DFT results

wurtzite GaN (P63mc), Cd on Ga's site, charge 0, spin 1/2, about Cs symmetry, nucleus: Ga with 4 N at 1.92 to 1.96 Å, 5.17 Å from the atom with the most spin, mean of 2 alike | hybrid DFT (HSE06) (remark: the isotropic part lacks core polarization) | isotropic ⁶⁹Ga hyperfine coupling a -14.1 MHz | axial ⁶⁹Ga hyperfine coupling b (A∥ = a + 2b) 2.19 MHz